Calculated properties

BEEF-vdW predicts that tetragonal La2NiAg (space group No. 123) has a ΔEf of -0.29 eV atom⁻¹. HSE06 hybrid DFT predicts that monoclinic ZnInGaZrN4 (space group No. 6) has a ΔEf of -0.50 eV atom⁻¹. rVV10 gives monoclinic TiSn2Se6 (space group No. 12) a ΔEf of -0.51 eV atom⁻¹. DFT (PBEsol) predicts that monoclinic ordered ZnSe0.5S0.25Te0.25 (space group No. 8) has a ΔEf of -0.60 eV atom⁻¹. r²SCAN+SOC predicts that orthorhombic SnPbSi (space group No. 44) has a ΔEf of 0.27 eV atom⁻¹. DFT (PBEsol) gives CdHgZn2O4 (space group R3m) a ΔEf of -0.99 eV atom⁻¹. DFT-LDA gives orthorhombic Na2PbBr4 (space group No. 65) a ΔEf of -1.52 eV atom⁻¹. MS0 predicts that triclinic ordered ZrS2Br1.5Cl0.5 (space group No. 1) (remark: doubtful: it includes the strain energy of another functional's geometry) has a ΔEf of -1.38 eV atom⁻¹.